Computed values

DFT-r2SCAN predicts that Ga3BN2P2 in P3m1 has a theoretical density of 4.725 g/cm³, a mean NN distance of 1.921 Å, a lattice parameter a of 3.340 Å, a c lattice constant of 11.27 Å and a mean radius of the first coordination shell around the gallium site of 2.013 Å.